Simulation summary

When the etch step H(g) → H (on the site's neighbour N), with none of the surface's bonds parted (the first reaction of H• near the Si-N back bond (to *NH) of (*N)2(*NH)SiF) on amorphous Si<sub>3</sub>N<sub>4</sub> terminated with 4.3 F atoms and 4.3 NH groups per nm² (near the site: one N that starts bonded to H at 1.01, Si at 1.69 and Si at 1.71 Å, 1.16 nm² cell) is calculated with r2SCAN+rVV10 (remark: one patch of a glass that a learned potential made; one site of one small amorphous model; the surface is metastable, as it has a lower form), the slab HOMO energy vs. vacuum before the reaction step is -6.24 eV, the pre-reaction lowest unoccupied energy level of the slab with respect to vacuum is -2.20 eV, the change in surface-normal dipole per cell at the TS vs. the pre-reaction surface (outward positive) is -0.15 e Å and the TS Hirshfeld charge (reacting N atom) is -0.23 e.
We ran PBEsol on rescaled r2SCAN geometries on the pair of off-center substitutional N atoms on Ni sites in NiSi (space group Pnma) (MnP prototype, supercell of 96 sites, d = 5.44 Å, d<sub>site</sub> = 4.08 Å, no host neighbours in common, both N next to 3 Si and 1 Ni each) (remark: not checked against measurements; may include binding to the vacancy beside N; the interaction reaches far, so further shells and periodic images may matter) and found that its binding energy E<sub>b</sub> (positive values indicate an attractive interaction) is 0.137 eV.
When an I atom (in I2Si; bonded to Si; one of 2 alike) of the adsorbed product of the step O-H* + O-SiI3* → (O)2SiI2* + HI (earlier: SiI4 binds at O-H and loses I as HI) on amorphous SiO<sub>2</sub> bearing 4.1 OH groups per square nanometer (surface concentration Γ = 0.69 nm⁻²) is calculated with r2SCAN ΔSCF on r2SCAN+rVV10 geometries (remark: its lab check passed, but had no case like this; one small patch, and a learned potential made the glass; the surface is metastable, as it has a lower form; the product may have lower forms), the BE(I 3d5/2) relative to E<sub>vac</sub> of the surface prior to adsorption (single-line experimental calibration) is 626.24 eV.
We ran rev-vdW-DF2 on bond cleavage in HCOOH* yielding COOH* and H* on the (110) facet of Mo after preadsorption of 2.3 C5H4Et per nm² (A = 1.75 nm²) (remark: this method missed its lab check on clean surfaces' barriers; the barrier may be far too high, as the path may not begin at the reactant's lowest pose; the clean surface's cell may differ in width) and found that its ΔE<sub>TS</sub> relative to the clean surface (gas-phase reference for both) is 0.19 eV.
We ran DFT-r2SCAN on an In atom (bonded to 5 O; 3.11 Å from the defect) at interstitial H (charge -1; as a hydroxyl; nearest metals In at 2.3 Å, In at 2.7 Å, In at 2.7 Å, In at 2.8 Å and In at 3.1 Å) in amorphous In2O3 (remark: not checked against measurements; a learned potential made the glass; it may ionize in a larger cell; metals trap two of the electrons, and in HSE06 such forms are almost never as stable as charge +1; includes a lasting rearrangement of the glass; without the cell's charged background, about 0.2 eV higher per unit of positive charge; with the core hole its sign may differ) and found that its initial-state In 1s core-level binding energy shift relative to the In average in the defect-free film is -0.10 eV and its change in the atom's initial-state In 1s binding energy on introducing the defect is 0.08 eV.
When the reaction TaH(NH3)Cp2* → TaHCp2* + NH3* on N-terminated ε-TaN(10-11) is calculated with rev-vdW-DF2 (remark: this method puts whole depositions too far uphill; an adsorbate's ring lies on the surface, and has nearly left its metal), the reaction energy at infinite separation of the adsorbed species is -1.53 eV.
When the product complex of the gas-phase ligand exchange Nb(N(CH3)2)5 + BH3 → NbH(N(CH3)2)4 + BH2N(CH3)2 (singlet state) is calculated with r2SCAN-D4//ωB97X-D3(BJ) (remark: not checked against measurements), the enthalpy relative to the separated reactants at 298 K is -161.1 kJ mol⁻¹.
We ran harmonic transition-state theory on optB88-vdW//rev-vdW-DF2 on the reaction CoCl2* + H* → CoCl* + HCl* on Co/Si-terminated CoSi(100) precovered with 15.4 H per nm² (1.17 nm² cell) (remark: the same calculation in rev-vdW-DF2 missed its lab check on clean surfaces' barriers; the program warned about an electronic state; no saddle, and the path may rise further) and found that its log10 of the reverse rate coefficient in s⁻¹ per surface site at 300 °C, for unit coverages of the reacting species is 4.0.
When a Si atom (bonded to 2 O at 1.57 to 1.67 Å, 1 N at 1.80 Å and 1 Si at 2.37 Å; 1.5 Å from the defect's centre; 1.0 Å into the amorphous SiO2 from the interface at the N face (000-1) of GaN) at an O vacancy (charge 0; 1.3 Å into the amorphous SiO2 from the interface at the N face (000-1) of GaN) in a stack of SiO<sub>2</sub>/GaN (polar faces) is calculated with r2SCAN ΔSCF on HSE06 geometries (remark: atoms' shifts narrowly missed their lab check; one small model of the interface; the frozen core made Si's shifts 12% too large in test molecules), the ΔBE (Si 2p, same atom, with defect minus without) is -0.86 eV.
When Ca on the Al site complexed with Zn on the Al site in wurtzite AlN (charge 0, spin 1, about C1 symmetry, nucleus: Al with 4 N at 1.86 to 1.88 Å, 5.32 Å from the atom with the most spin) is calculated with DD-PBE0 on HSE06 geometries, the ²⁷Al nuclear quadrupole coupling constant (NQCC) is -3.69 MHz and the site spin magnetisation (Voronoi-cell integration) is -0.001 electrons.
We ran DD-r2SCAN on C on the O site in HfO<sub>2</sub> (space group Pca2<sub>1</sub>) (4-coordinate O site, mean O–Hf bond length 2.18 Å, spin-only moments 0 μB (charge +6) and 1 μB (charge +5), charge +5 in a higher-lying local minimum) (remark: it has rearranged away from the named sites; one charge is never the lowest (negative U); an unsure charge correction; a lower structure may be missing; such barriers missed their lab check, and real ones can be far lower) and found that its Marcus-theory energy barrier to electron capture, initial charge +6 is 0.22 eV, its classical barrier to hole trapping by the defect in charge state +5, from configuration-coordinate curves is 2.31 eV and its hole capture barrier from Marcus theory (initial charge state +5) is 2.41 eV.
We ran r2SCAN+rVV10 on the removal of one surface atom as Zr(g) on bare ZrN(100) following oxygen adsorption, 14.3 × 10¹⁴ cm⁻² O added (cell area 0.84 nm²) (remark: not checked against measurements; a rebuilt layer, which a real surface needn't reach; an upper bound; the slab may be too thin) and found that its energy cost of removal at the easiest site found, with any ligands abstracted from the surface is 12.30 eV.